Computed values

## Sn$_{2}$CdAu (P$\bar{3}$m1, No. 164), -1.5% (10$\bar{1}$0) biaxial strain
r²SCAN results
density of states N(E) averaged over approximately E$_{F}$ ± 0.2 eV: 0.341 states/eV per atom

## Sn$_{2}$Cu$_{3}$Co$_{3}$ (Pmm2, No. 25)
PBEsol results
density of states N(E) averaged over approximately E$_{F}$ ± 0.2 eV: 0.910 states/eV per atom
spin polarization P close to the Fermi level: -43.61 %
largest on-site spin moment: 1.007 Bohr magnetons

## NiFeB$_{2}$ (Pmn2$_{1}$, No. 31)
WC results
remark: doubtful
density of states N(E) averaged over approximately E$_{F}$ ± 0.2 eV: 0.373 states/eV per atom

## ordered Nb$_{0.5}$Ta$_{0.5}$C (P4/mmm, No. 123), in the HfTaC$_{2}$ lattice
r²SCAN results
density of states N(E) averaged over approximately E$_{F}$ ± 0.2 eV: 0.341 states/eV per atom
average Fermi velocity: 8.597 10⁵ m/s

## Cu3Au-type Ni$_{3}$Pt
LDA results
density of states N(E) averaged over approximately E$_{F}$ ± 0.2 eV: 1.711 states/eV per atom
spin polarization P close to the Fermi level: -51.69 %
largest on-site spin moment: 0.587 Bohr magnetons

## ReMnAl2Sn2 (P-4m2)
PBE results
density of states N(E) averaged over approximately E$_{F}$ ± 0.2 eV: 0.341 states/eV per atom
spin polarization P close to the Fermi level: -31.87 %
largest on-site spin moment: 2.666 Bohr magnetons

## FeCo (Cmmm, No. 65), [100] axis strained uniaxially by +3%
PBE results
density of states N(E) averaged over approximately E$_{F}$ ± 0.2 eV: 0.884 states/eV per atom
average Fermi velocity: 3.683 10⁵ m/s
spin polarization P close to the Fermi level: -63.83 %
largest on-site spin moment: 2.585 Bohr magnetons
experimental value: unstrained Fe0.5Co0.5 (B2, Pm-3m): ordered moment = 3 μB (for Fe, ordered alloy, approximate value, polarised neutron diffraction)

## Ni3Pd (Pmmn), no spin
rVV10 results
density of states N(E) averaged over approximately E$_{F}$ ± 0.2 eV: 3.150 states/eV per atom

## Ru$_{2}$P (P$\bar{6}$2m, No. 189)
r²SCAN results
density of states N(E) averaged over approximately E$_{F}$ ± 0.2 eV: 0.791 states/eV per atom

## ordered Ta$_{0.6}$Nb$_{0.4}$C (C2/m, No. 12), +1.2% (001) biaxial strain
SCAN results
density of states N(E) averaged over approximately E$_{F}$ ± 0.2 eV: 0.326 states/eV per atom

## Au$_{3}$Cl$_{2}$Br (Immm, No. 71)
PBE results
density of states N(E) averaged over approximately E$_{F}$ ± 0.2 eV: 0.349 states/eV per atom

## NiPtV (Imm2, No. 44)
SCAN results
density of states N(E) averaged over approximately E$_{F}$ ± 0.2 eV: 0.723 states/eV per atom
average Fermi velocity: 3.835 10⁵ m/s